DFT results

cubic Rb₃Bi [Fm3̄m, cubic], uniaxially strained by +0.8% along [110] by PET-OMAD-S (machine-learned potential) → strain-induced change in total energy -0.175 meV per atom, uniaxial tensile stress (negative in compression) -0.097 GPa
face-centered cubic copper, +1.5% isotropic strain within the (110) plane by EAM (force field) → strain-induced change in total energy 4.200 meV per atom, mean biaxial stress (tension positive) 3.689 GPa
CoNi₃Si₄ [Pm, monoclinic], uniaxially strained by +2% along [010] by GGA-PBE (remark: doubtful) → strain-induced change in total energy 0.399 meV per atom
ordered WS₁.₂₅Te₀.₇₅ [Cm, monoclinic], -3.6% isotropic strain within the (100) plane by MACE-MPA-0+D3(BJ) (machine-learned potential) → strain-induced change in total energy 34.42 meV per atom, mean biaxial stress (tension positive) -7.700 GPa